Calculated properties

Compound  Space group  Case  Method  Remark  Result
strontium calcium nickel fluoride SrCaNi₄F₁₂  C2/m  -  DFT (r2SCAN)  -  net magnetization 0.44 Bohr magnetons per atom
iron tin silicide Fe₆SnSi  R3̄m  -  SevenNet-l3i5 (machine-learned potential)  -  minimum optical phonon frequency ω_min at the Γ point (imaginary modes negative) 97.55 1/cm
C₄Ge₃Si₃  Imm2  -  DFT (r2SCAN)  -  density of electronic states g(E) within roughly 0.2 eV on either side of the Fermi level 0.115 states/eV per atom
MgPb3S2SeTe  I4mm  +1.6% uniaxial strain along [110]  MS1  -  photon energy at which the absorption coefficient reaches 10 μm⁻¹ 1.610 eV; reflectance at 589 nm 46.43 %; n at 589 nm 4.661; absorption index k at 589 nm 1.661; n at 193 nm 1.264; absorption index k at 193 nm 1.820
CoAu₅In₂Bi₂ intermetallic  P3m1  at 1 GPa  DFT (PBEsol)  -  cell volume per atom 21.0 Å³/atom
Sr2Ca2AsBiO  I4mm  +3% biaxial strain in the (110) plane, other dimensions held  DFT (PBEsol)  doubtful  absorption index k at 589 nm 0.924
Sr4In2Hg6Sn3Ge5  Fmm2  -  DFT (r2SCAN)  -  density 7.867 g cm⁻³; mean nearest-neighbour distance 2.881 Å; length of lattice vector a 9.158 Å; lattice parameter b 10.09 Å; lattice parameter c 22.87 Å; average first-shell bond length around the Hg site 2.897 Å
lead copper indium sulfide PbCu₃InS₄  Ama2  -  vdW-DF2  doubtful: it includes the strain energy of another functional's geometry  formation energy from the elements -0.37 eV atom⁻¹